Simulation summary

With PET-OMat-S (machine-learned potential), we obtain for Ga3AlSr2S4Se4 in Pm, No. 6 an E_f of -1.17 eV atom⁻¹. Calculations on Cd4Hg2S3Se3 in P3m1, No. 156 with SevenNet-0 (machine-learned potential) yield a lowest ω_opt(Γ) (< 0 if imaginary) of 18.04 cm^-1. Calculations on Al2AuPt3Mg4 in C2, No. 5 with PET-OMat-S (machine-learned potential) yield a bulk modulus B of 93 GPa. With GGA-PBEsol, we obtain for Zr2HfSc3P6 in C2/m, No. 12 a D(E) averaged from about 0.4 eV below to about 0.4 eV above E_F of 0.353 states/eV per atom. Calculations on Zn6CdS7 in R3m, No. 160 (strained +3.6% in shear between [11-20] and [0001]) with HSE06 hybrid DFT (remark: without LO-TO splitting) yield a top zone-centre optical mode of 345 cm^-1. Calculations on Zr2NiZn in P4/mmm with r2SCAN meta-GGA yield a D(E) averaged from about 0.2 eV below to about 0.2 eV above E_F of 1.027 states/eV per atom and a mean Fermi velocity ⟨v_F⟩ of 2.673 10⁵ m/s. Calculations on ordered AlAs0.25Sb0.75 in P3m1, No. 156 with vdW-DF-cx (remark: doubtful: it includes the strain energy of another functional's geometry) yield an E_f of -0.17 eV atom⁻¹. With r2SCAN meta-GGA, we obtain for wurtzite CdS in P6_3mc, No. 186 (uniaxial strain ε = -2% along [11-20]) an E(ε) − E(0) of 1.693 meV/atom and a uniaxial stress (tension positive) of -0.978 GPa.